Simulation summary

According to r2SCAN shifted to the HSE06 gap, La3PuO7 in Cmcm has a RI at 589 nm (along a) of 2.10, a n_b(589 nm) of 2.08 and a RI at 589 nm (along c) of 2.06.
At the r2SCAN shifted to the HSE06 gap level, Ba3F8 in Cm shows a refractive index (589 nm, 40° from c) of 1.53, a n_b(589 nm) of 1.68 and a principal refractive index at 589 nm (36° from a) of 1.73.
At the r2SCAN+rVV10 shifted to the HSE06 gap level, Hg1 O4 Re1 in P21/c shows a principal refractive index at 589 nm (19° from a) of 2.18, a n_b(589 nm) of 2.26 and a refractive index (589 nm, 37° from c) of 2.32.
At the r2SCAN+rVV10 shifted to the HSE06 gap level, C20H10Br2N2 in C2/c shows a principal refractive index at 589 nm (27° from a) of 1.60, a refractive index (589 nm, 21° from c) of 2.31 and a n_b(589 nm) of 2.77.
According to r2SCAN shifted to the HSE06 gap, As4 Ca3 Si2 in P21/c has a n_b(589 nm) of 3.52, a principal refractive index at 589 nm (3° from a) of 3.60 and a refractive index at 589 nm nearly normal to the ab plane of 3.86.
At the r2SCAN+U shifted to the HSE06 gap level, F11 Na1 Ni1 Zr2 in C2/m shows a RI at 589 nm (along c) of 1.49, a n_b(589 nm) of 1.51 and a refractive index along a* (λ = 589 nm) of 1.52.
At the r2SCAN+rVV10 shifted to the HSE06 gap level, NaCmBr4 in P-1 shows a 589 nm refractive index along an indicatrix axis inclined at 28° to b of 1.88, a principal refractive index at 589 nm (46° from a) of 1.91 and a refractive index (589 nm, 28° from c) of 1.92.
At the r2SCAN shifted to the HSE06 gap level, Li3 S3 Sm1 in R-3 shows an ordinary refractive index at 589 nm of 2.21 and a RI at 589 nm (along c) of 2.25.
At the r2SCAN+rVV10 shifted to the HSE06 gap level, K2 Pu1 Sm1 Te4 in P2/m shows a refractive index at 589 nm nearly normal to the ab plane of 2.46, a principal refractive index at 589 nm (5° from a) of 2.81 and a n_b(589 nm) of 2.95.
At the r2SCAN+rVV10 shifted to the HSE06 gap level, Li4Tb3ErTe8 in R-3m shows an ordinary refractive index at 589 nm of 3.27 and a RI at 589 nm (along c) of 3.00.
At the r2SCAN shifted to the HSE06 gap level, H5 Ni1 Sr2 in I4mm shows an ordinary refractive index at 589 nm of 1.76 and a RI at 589 nm (along c) of 2.85.
At the r2SCAN+rVV10 shifted to the HSE06 gap level, FrAg2Br3 in Cmcm shows a RI at 589 nm (along a) of 1.96, a n_b(589 nm) of 1.97 and a RI at 589 nm (along c) of 1.96.